Calculated properties

When the Σ19 (331) twin boundary in B20 CoSi is calculated with LDA + Landauer transport (remark: the same calculation in r2SCAN missed its lab check on pure metals' clean boundaries; sensitive to the cell, as the crystal has few channels; its magnetic state is unsure), the resistance–area product (RA) is 23.4 fΩ m², the mean electron reflection probability is 64.9 % and the ballistic Landauer conductance per unit area is 0.02771 ×10¹⁵ S/m². When the (11-28)[1-100] symmetric tilt grain boundary in hcp Zr is calculated with r2SCAN + Landauer transport (remark: this method missed its lab check; may include another fault beside the boundary; may depend on the cell's size), the resistance–area product (RA) is 3.01 fΩ m², the mean electron reflection probability is 63.9 % and the ballistic Landauer conductance per unit area is 0.2121 ×10¹⁵ S/m².